Formula & Symmetry & Case & Functional & Direction-averaged hole mass mh (harmonic mean) [mₑ] \\
\hline
C8H2Cl4O4 & C2/m & at 6 GPa & r2SCAN+D3(BJ) & 2.160 \\